First-principles data

* wurtzite Al0.75Sc0.25N doped with Si (6.25% of cation sites), charge-compensated by cation vacancies (2.08% of cation sites), (0001) film at +2% biaxial strain, one quasi-random Al32Sc12Si3N48 cell, uniform polarization reversal through the layered hexagonal structure: HSE06 on r²SCAN+rVV10 geometries (remark: not checked against measurements) ferroelectric switching barrier 171.7 meV per formula unit
* ZnS (wurtzite), Cd content 25% of cation sites, stress-free, one quasi-random Zn36Cd12S48 cell, lowest unconstrained path found for polarization reversal in 48 formula units: DFT-LDA (remark: not checked against measurements) ferroelectric switching barrier 83.6 meV per formula unit